Computed values

compound & system & functional & remark & core-level O 1s binding energy (from the Fermi level, calibrated to one measured line) [eV] \\
\hline
bare Au(111) & O atom (in ClMoO2; bonded to Mo; one of 2 alike) of the adsorbed product of the step MoO2Cl2 → MoO2Cl* + Cl*, coverage 0.86 per nm² & r2SCAN ΔSCF on r2SCAN+rVV10 geometries & its lab check passed, but had no case like this; the real surface's full reconstruction is left out; the product may have lower forms & 529.72 \\